DFT results

Crystal & Case & Functional & Ground-state spin multiplicity (2S + 1) \\
\hline
gaseous GeCl2(OEt)⁺ & cation of: dichloro(ethoxo)germanium & ωB97M-V//ωB97X-D3(BJ) & 1 \\